Calculated properties

r²SCAN molecular dynamics gives the C recoil in SiC (F-43m, cubic) (bonded to 4 Si, 184-atom cell at 0 K, kicked about 3° off [-1-1-1], 3° from pointing at a bonded neighbour, on a line that passes 0.1 Å from the Si atom 1.9 Å ahead, one trajectory after a recoil of 46.9 eV) a recoil atom displacement after 269.8 fs of 0.28 Å.